[DFT-PBEsol] C49-titanium disilicide (remark: without LO-TO splitting): top optical phonon = 466 cm-1